DFT results

1. SnGe3Si2N8 in Pm: MACE-MPA-0+D3(BJ) (machine-learned potential) formation energy from the elements -0.5 eV atom⁻¹
2. SnCd2Se2Te in Immm, orthorhombic, lattice fixed to that of SnGe2Se2Te: GGA-PBEsol mean nearest-neighbour (NN) spacing 2.833 angstrom, mean distance d_avg of the 6 nearest atoms from the Cd site 2.899 angstrom
3. YSc2InP4 in I4/mmm, tetragonal: GGA-PBEsol formation energy from the elements -1.1 eV atom⁻¹
4. PI3 in P63, hexagonal: r²SCAN+D3(BJ) lattice parameter a 7.103 angstrom, lattice constant c 7.387 angstrom, crystal density 4.236 g/cc, mean nearest-neighbour (NN) spacing 2.474 angstrom; vs lab value: a = 7.11, c = 7.273 Å (hexagonal, single crystal), density 4.18 g/cm³ (hexagonal, X-ray density)